Q: What does PBE give for Ta6AsP5 [P-62m, no. 189] (ε_[0001] = +1%, uniaxial)?
A: The density of states within about 0.4 eV of the Fermi level is 0.323 states/eV per atom.

Q: What does PBEsol give for Co3Cu [P-3m1, no. 164] (biaxially strained by +1.5% in the (11-20) plane)?
A: The calculated band gap is 0.00 eV.

Task: estimate the PBEsol result for In2GaAlS6 [P-6m2] (at 0.5 GPa).
Answer: mean electron effective mass 0.10 m_e

Q: What does LDA give for germanium selenide [F-43m, no. 216] (remark: doubtful: it includes the strain energy of another functional's geometry)?
A: The formation energy is 0.14 eV/atom.
In the lab, GeSe (Pnma) shows a formation enthalpy of -50.3 kJ/mol (298.15 K).